First-principles data

- yttrium silver selenide (YAgSe$_2$) (Pnma), (001)-oriented surface: r2SCAN surface energy σ 0.49 J m⁻²
- lithium silver gallium telluride (Li$_7$AgGa$_8$Te$_{16}$) (P-4), (111)-oriented surface: r2SCAN surface energy σ 0.36 J m⁻²